Calculated properties

Formula; Symmetry; System; Method; Remark; Result
Sr₂Bi₂O₂S₃; C2/m, monoclinic; vacancy on the sulfur sublattice, lattice site 4i, frac. coords [0.37, 0, 0.29]; r²SCAN with HSE06 band edges; further charges may be stable; "ZPL for capture of a valence-band hole (initial charge state 0) 1.07 eV; relaxation energy for hole capture in charge state 0 0.56 eV; avg. phonon energy (h⁺ capture at q = 0) 23 meV; lower bound on the Huang–Rhys factor S for hole capture in charge state 0 24.1; classical activation barrier to radiationless hole capture at a centre of charge 0 0.12 eV; emission maximum assuming radiative hole capture by a center of charge 0 0.51 eV"
Ag₂BeSnS₄; I-4, tetragonal; vacancy on the sulfur sublattice; r²SCAN with HSE06 band edges; -; emission linewidth at 300 K for electron capture by the +2 charge state 0.40 eV
dicalcium aluminate; Fmmm, orthorhombic; interstitial oxygen; r²SCAN with HSE06 band edges; further charges may be stable; "ZPL energy for electron capture by the -1 charge state 2.87 eV; lattice reorganization energy λ (e⁻ capture, initial q = -1) 2.18 eV"
Ni12P5; I4/m; (110) surface, ending in Ni over P; r²SCAN; -; E_surf 1.60 J m-2
Zr5Ge3; P63/mcm; (0001) surface, ending in Zr3Ge3 over 2 Zr; r²SCAN; -; work function 3.99 eV
Ta₆Zn₇; R-3m, rhombohedral; (10-11) facet, outermost layer Ta, subsurface Zn and, on the other side, outermost layer Ta, subsurface 2 Zn; r²SCAN; -; "average surface energy of the two slab faces 2.41 J m-2; mean tensile surface stress averaged over in-plane directions 2.0 N/m"
Sr₃GeO₅; P4/ncc, tetragonal; fluorine substitutional on oxygen, 4c site at fractional coordinates (0.25, 0.25, 0.29), growth optimized for forming this defect; r²SCAN with HSE06 band edges; -; "formation energy E_f of the defect with charge +1 for a Fermi level at the top of the valence band -2.90 eV; formation energy E_f of the defect with charge -1 for a Fermi level at the top of the valence band 5.49 eV"
YAlS₃; Ama2, orthorhombic; -; r²SCAN+rVV10; -; "layer height h from lowest to highest nucleus 7.37 Å; basal spacing of the crystal 10.37 Å; shortest distance between atoms in adjacent layers 3.61 Å"
LaV₀.₃₇₅Sc₀.₆₂₅O₃; Pnma, orthorhombic; random substitutional alloy; HSE; -; calculated energy gap 2.88 eV
MnU₂N₃; Immm, orthorhombic; (001) facet, outermost layer N, subsurface U; r²SCAN; -; work function 2.54 eV
Pr₄NS₃Cl₃; P6₃mc, hexagonal; (21-30) facet, outermost layer Cl (out of SCl), subsurface SCl (out of PrNSCl), half a plane of Pr, half a plane of Pr, SCl, half a plane of Pr, PrN (out of PrNSCl), S (out of SCl) and SCl, from the bulk band edges; HSE; 4f levels left out; ionisation energy 6.42 eV
rutile tin dioxide; -; zinc substitutional on tin neighboring an indium substitutional on tin; HSE; "the host may rearrange around In_Sn–Zn_Sn(0); the host may rearrange around In_Sn–Zn_Sn(-1)"; "ε(0/-) − Ev 1.35 eV; Ec − ε(0/-) 1.49 eV"
YRhSi; Pnma; (101) surface, ending in Y2Si over Rh; r²SCAN; -; work function 2.87 eV
Tb₂Cu₂In; P4/mbm, tetragonal; (110) facet, outermost layer half a plane of In, subsurface Tb; r²SCAN; -; E_surf 1.37 J m-2
C2H8NNaO6P2; P-1; Cl on O's site, site 2i at 0.24 0.47 0.63, in equilibrium with the phases into which the crystal would decompose; r²SCAN+rVV10 with HSE06 band edges; -; "formation energy E_f of the defect with charge +1 for a Fermi level at the top of the valence band -1.77 eV; formation energy E_f of the defect with charge 0 for a Fermi level at the top of the valence band 2.96 eV; formation energy E_f of the defect with charge -1 for a Fermi level at the top of the valence band 7.06 eV"
2H-molybdenum ditelluride; P6₃/mmc, hexagonal; hydrogen interstitial, under the most favorable growth conditions for the defect; r²SCAN+rVV10 with HSE06 band edges; -; "formation energy E_f of the defect with charge +1 for a Fermi level at the top of the valence band 0.47 eV; formation energy E_f of the defect with charge 0 for a Fermi level at the top of the valence band 1.50 eV; formation energy E_f of the defect with charge -1 for a Fermi level at the top of the valence band 2.70 eV"